First-principles data

Task: estimate the GGA-PBEsol result for LiGaSiO4 (space group C2/m) (pressure: 8 GPa).
Answer: orientationally averaged effective hole mass (harmonic average) 1.550 m0

Q: What does revPBE give for Mg4SnSiO8 (space group P3m1)?
A: The orientationally averaged effective hole mass (harmonic average) is 3.354 m0.

Task: estimate the AM05 result for Fe2GeS2Se (space group Pc) (remark: doubtful).
Answer: orientationally averaged effective hole mass (harmonic average) 0.766 m0

Task: estimate the r2SCAN+D3(BJ) result for SiPCl (space group P1) (uniaxial strain ε = +0.8% along [001]).
Answer: orientationally averaged effective hole mass (harmonic average) 0.412 m0, strain energy per atom 0.424 meV atom⁻¹ and uniaxial stress σ (positive in tension) 0.751 GPa